| crystal | symmetry | functional | remark | formation energy [eV/atom] | expt. |
|---|---|---|---|---|---|
| Hf2ZrTiN4 | P4mm | PBEsol | - | -1.87 | - |
| SiC | Ama2 | rev-vdW-DF2 | - | 0.74 | SiC (3C, F-43m): formation enthalpy = -62.7 kJ/mol (298 K) |
| NbSi4C5 | I-4 | PET-OMAD-S (machine-learned potential) | - | -0.01 | - |
| A15 V3Au | - | HSE06 | doubtful: it includes the strain energy of another functional's geometry | -0.05 | - |
| Zn3Ag3Al2 | P-62m | BEEF-vdW | doubtful: it includes the strain energy of another functional's geometry | 0.08 | - |
| ordered Sn0.5Si2.5N4 | Pm | mBEEF | - | -0.92 | - |
| BeHg2TeSe2 | Cmc21 | HSE06 | - | -0.43 | - |
| ordered W2.5Mo0.5Si | P-4m2 | r²SCAN+SOC | - | -0.08 | - |